DFT results

| Crystal | System | Functional | Remark | Activation energy for 3D migration [eV] |
|---|---|---|---|---|
| zinc-blende gallium antimonide | P<sub>i</sub> diffusion, -1 charge state | RPA+ on HSE06's orbitals | The final single points moved r2SCAN's barrier by +0.25 eV, so it depends on the k-points, or on which electronic state a run finds | 0.80 |